First-principles data

Task: estimate the optB88-vdW result for Cd5Pt (P-62m, #189).
Answer: theoretical band gap 0.0 eV

Task: estimate the HSE06+D3(BJ) result for NaGaSTe (P-3m1).
Answer: theoretical band gap 0.0 eV

Task: estimate the r2SCAN+D3(BJ) result for In2Sb2S3Se3 (R3m) (+2% biaxial strain in the (0001) plane).
Answer: theoretical band gap 1.0 eV

Task: estimate the DD-RSH-CAM result for Ag2RbH2F (I4/mmm, #139) (using the RbK2H2F cell parameters).
Answer: theoretical band gap 3.4 eV

Q: What does HSE06 give for Y2SSe2 (Immm, #71) (using the Sc2SSe2 cell parameters)?
A: The theoretical band gap is 1.1 eV.

Task: estimate the r2SCAN result for Ni6Ge2Si (P-62m) (-2% biaxial strain in the (0001) plane).
Answer: theoretical band gap 0.0 eV

Task: estimate the TASK result for Mg3TeS2 (Cmc21).
Answer: theoretical band gap 5.2 eV

Q: What does vdW-DF-cx give for Al4NAs2Sb (I-4, #82) (using the Ga4NAs2Sb cell parameters) (remark: doubtful: the gap is so narrow that the bands may be crossed or inverted)?
A: The theoretical band gap is 0.0 eV.